formula & space group & case & method & remark & specific surface energy [J/m²] \\
\hline
Au8Cu & I4/mmm & (001) surface, 3.9 Å film & EAM (force field) & - & 1.47 \\
Ba$_{2}$N$_{3}$Ta & C2/c & (0 0 1) surface, 19.7 Å thin film & MACE-MPA-0 (machine-learned potential) & - & 0.60 \\
Ga$_{2}$MnO$_{4}$ & C2/m & (1 1 0) surface, 5.7 Å thin film & r2SCAN & not the ground state & 0.94 \\
ordered Mg$_{0.4}$Cd$_{0.6}$S$_{0.2}$Se$_{0.8}$ & R3m & (11-20) surface, 6.3 Å thin film & r2SCAN & - & 0.46 \\
L12 Pt$_{3}$Ti & - & (3 1 1) surface, 5.9 Å thin film & PBEsol & - & 2.51 \\
In4NP3 & P3m1 & (11-20) surface, 4.0 Å film & r2SCAN & - & 0.45 \\
MnMo$_{5}$Nb$_{6}$ & Immm & (0 0 1) surface, 13.4 Å thin film & PBEsol & - & 2.88 \\
F$_{6}$PbZn & R-3 & (11-20) surface, 13.1 Å thin film & HISS+SOC & doubtful: it includes the strain energy of another functional's geometry & 0.60 \\